Compound  Symmetry  Case  Method  Remark  Result
Sc5Co4Ga  P4/mmm  -  HSE06  -  near-Fermi-level density of states (DOS, window half-width ≈ 0.2 eV) 0.304 states/eV per atom; spin polarization around the Fermi energy 3.60 %; largest local magnetic moment (spin contribution) 1.561 Bohr magnetons
BaSr4Ca (110) surface  P4/mmm  13.3 Å film  HSEsol  doubtful: the cells may differ in a second way, such as a distortion that only some of them made, so their differences needn't come from the stated change  near-Fermi-level density of states (DOS, window half-width ≈ 0.2 eV) 1.090 states/eV per atom
PdAuIn  R-3m  (11-20) surface, 4.4 Å film  r²SCAN  -  near-Fermi-level density of states (DOS, window half-width ≈ 0.2 eV) 0.525 states/eV per atom
NbRh2Al3  -  (110) film, about 8 Å thick (on the ordered crystal's own axes), with Ti for the outermost Al  r²SCAN  -  near-Fermi-level density of states (DOS, window half-width ≈ 0.2 eV) 0.631 states/eV per atom
Mg2IrZn2  C2/c  -  r2SCAN+D3(BJ)  -  near-Fermi-level density of states (DOS, window half-width ≈ 0.2 eV) 0.350 states/eV per atom
Au5Cu  P4/mmm  -  PBEsol  -  near-Fermi-level density of states (DOS, window half-width ≈ 0.2 eV) 0.269 states/eV per atom
HfTaAg (001) surface  P4/nmm  9.6 Å film  HSE06  -  near-Fermi-level density of states (DOS, window half-width ≈ 0.2 eV) 0.975 states/eV per atom
PtAg2 (10-11) surface  P-3m1  6.9 Å film  PBEsol  -  near-Fermi-level density of states (DOS, window half-width ≈ 0.2 eV) 0.462 states/eV per atom
LaSc2NO2  P-3m1  -  r²SCAN  -  near-Fermi-level density of states (DOS, window half-width ≈ 0.2 eV) 0.184 states/eV per atom
Ti2TaRu6Al3 (10-10) surface  P-3m1  11.1 Å film  r2SCAN+SOC  -  near-Fermi-level density of states (DOS, window half-width ≈ 0.2 eV) 0.433 states/eV per atom
SrSn4 (110) surface  Cmcm  18.3 Å film  r²SCAN  doubtful  near-Fermi-level density of states (DOS, window half-width ≈ 0.2 eV) 0.469 states/eV per atom
ScVFe2  P4/mmm  (110) surface, 4.1 Å film  r²SCAN  doubtful  near-Fermi-level density of states (DOS, window half-width ≈ 0.2 eV) 0.684 states/eV per atom; spin polarization around the Fermi energy 9.40 %; largest local magnetic moment (spin contribution) 2.421 Bohr magnetons
1T-Ta2CS2  -  free-standing 2D crystal, 3 layers  r2SCAN+D3(BJ)  -  near-Fermi-level density of states (DOS, window half-width ≈ 0.2 eV) 0.263 states/eV per atom
MoIr3  P6_3/mmc  -  r2SCAN+SOC  -  near-Fermi-level density of states (DOS, window half-width ≈ 0.2 eV) 0.587 states/eV per atom
Sc2HfIr3  P4/mmm  -  HSE06  -  near-Fermi-level density of states (DOS, window half-width ≈ 0.2 eV) 0.192 states/eV per atom
Ti6WIr5 (010) surface  Cmmm  12.9 Å film  r2SCAN+D3(BJ)-ATM+SOC  -  near-Fermi-level density of states (DOS, window half-width ≈ 0.2 eV) 0.564 states/eV per atom